crystal & symmetry & functional & calculated VBM–CBM gap [eV] & measured \\
\hline
potassium copper indium sulfide KCuIn2S4 & I-4 & r²SCAN & 0.56 & - \\
UBa2O4Se2 & C2/m & r²SCAN & 0.00 & - \\
TaTe2O6Cl & R-3m & DD-r2SCANH with spin-orbit coupling & 4.87 & - \\
L10 TiHg & P4/mmm & GGA-PBEsol & 0.00 & - \\
ScIr7 & Fm-3m & r²SCAN & 0.00 & - \\
copper zinc gallium sulfide CuZn2GaS4 & Pmn2_1 & r²SCAN & 1.85 & - \\
rubidium mercury selenide Rb2HgSe2 & Pbam & HSE & 2.71 & - \\
ordered GeTe0.25Se0.75 & P3m1 & r2SCAN+D4 & 0.11 & - \\
silver gold sulfide AgAuS & C2/m & HSE & 1.68 & - \\
lithium hafnium molybdenum nitride Li10Hf2MoN8 & P2_1 & r²SCAN & 2.22 & - \\
thallium indium chloride Tl3In2Cl7 & P-1 & HSE & 3.04 & - \\
β-GaS & P63/mmc & HSE & 2.40 & band gap = 2.5 eV \\